r2SCAN+D3(BJ) run on Hf2S3Se3Ti in Cm, no. 8, 2D sheet, 1-layer slab finished: energy of cleavage = 0.35 J/m²
rVV10 run on MoS6W2 in Cm, no. 8, 2D sheet, number of layers: 3 finished: energy of cleavage = 0.48 J/m²
PBE+D3(BJ) run on Bi2Sb2SeTe5 in Pm, no. 6, 2D sheet, 1-layer slab finished: energy of cleavage = 0.43 J/m²
rev-vdW-DF2 run on FeS in P4/nmm, sheet, 3 layers (remark: doubtful) finished: energy of cleavage = 0.41 J/m²
PBE+D3(BJ) run on S4TaW in Cm, no. 8, 2D sheet, 1-layer slab finished: energy of cleavage = 0.59 J/m²
PBE+D3(BJ) run on SSeW in P-3m1, no. 164, 2D sheet, 1-layer slab finished: energy of cleavage = 0.57 J/m²
MACE-MPA-0+D3(BJ) (machine-learned potential) run on monoclinic gallium monotelluride, 2D sheet, 1-layer slab finished: energy of cleavage = 0.33 J/m²
PBEsol+D3(BJ) run on tetragonal barium tin tetrafluoride, 2D sheet, number of layers: 2 finished: energy of cleavage = 0.55 J/m²
PET-OMat-S+D3(BJ) (machine-learned potential) run on hafnium trisulphide (HfS3) in P21/m, no. 11, 2D sheet, number of layers: 2 finished: energy of cleavage = 0.39 J/m²
PBE+D3(BJ) run on Hf2ZrTaSe8 in C2/m, sheet, 1 layer finished: energy of cleavage = 0.48 J/m²
PBE+D3 run on diantimony trisulfide (Sb2S3) in R-3m, no. 166, 2D sheet, number of layers: 2 finished: energy of cleavage = 0.33 J/m²
PBE+D3(BJ) run on ZrSe3 in P21/m, sheet, 1 layer finished: energy of cleavage = 0.43 J/m²
PBE+D3(BJ) run on titanium(III) oxide chloride (TiOCl) in Pmmn, no. 59, 2D sheet, 1-layer slab (remark: doubtful) finished: energy of cleavage = 0.31 J/m²
PET-OMat-S+D3(BJ) (machine-learned potential) run on beta-HfNBr in R-3m, sheet, 1 layer finished: energy of cleavage = 0.32 J/m²
PET-OMat-S+D3(BJ) (machine-learned potential) run on BiSbSeTe2 in P2/m, no. 10, 2D sheet, number of layers: 2 finished: energy of cleavage = 0.40 J/m²
r2SCAN meta-GGA run on SbGaSe2Te in R3m, sheet, 2 layers (remark: doubtful: it includes the strain energy of another functional's geometry) finished: energy of cleavage = 0.06 J/m²
r2SCAN meta-GGA run on NbSSe in P63mc, no. 186, 2D sheet, 1-layer slab (remark: doubtful: it includes the strain energy of another functional's geometry) finished: energy of cleavage = 0.02 J/m²
PBE+D3(BJ) run on CrGe2Te6W in R3, no. 146, 2D sheet, 1-layer slab (remark: doubtful) finished: energy of cleavage = 0.61 J/m²
rev-vdW-DF2 run on SnSb2Te4 in R-3m, sheet, 2 layers (remark: doubtful) finished: energy of cleavage = 0.38 J/m²
rev-vdW-DF2 run on SiH in P-3m1, sheet, 4 layers finished: energy of cleavage = 0.21 J/m²
vdW-DF-cx run on carbon (C) in R-3m, no. 166, 2D sheet, number of layers: 2 finished: energy of cleavage = 0.88 J/m²
PBE+D3(BJ) run on InSbSeTe2 in R3m, sheet, 1 layer finished: energy of cleavage = 0.45 J/m²
r2SCAN+rVV10 run on SSb4SeTe4 in Pm, no. 6, 2D sheet, 1-layer slab finished: energy of cleavage = 0.28 J/m²
r2SCAN+D3(BJ) run on 1T-vanadium(IV) telluride, 2D sheet, number of layers: 2 finished: energy of cleavage = 0.45 J/m²
PET-OMat-S+D3(BJ) (machine-learned potential) run on ClINi in R3m, no. 160, 2D sheet, 1-layer slab finished: energy of cleavage = 0.33 J/m²
PBE+D3(BJ) run on 1T-HfSe2 in P-3m1, sheet, 2 layers finished: energy of cleavage = 0.46 J/m²
rev-vdW-DF2 run on boron monoarsenide (BAs) in P3m1, no. 156, 2D sheet, number of layers: 3 finished: energy of cleavage = 0.34 J/m²
PET-OMat-S+D3(BJ) (machine-learned potential) run on Hf2SnS3Se3 in Cm, sheet, 1 layer finished: energy of cleavage = 0.37 J/m²
rVV10 run on InGaSe2 in R3m, sheet, 1 layer finished: energy of cleavage = 0.33 J/m²
PBE+D3(BJ) run on BiS3Sb3Te3 in Cm, no. 8, 2D sheet, 1-layer slab finished: energy of cleavage = 0.45 J/m²
r2SCAN+rVV10 run on β-PbO in Pbcm, sheet, 3 layers finished: energy of cleavage = 0.38 J/m²
vdW-DF-cx run on BrCoS in Pmmn, no. 59, 2D sheet, number of layers: 2 finished: energy of cleavage = 0.37 J/m²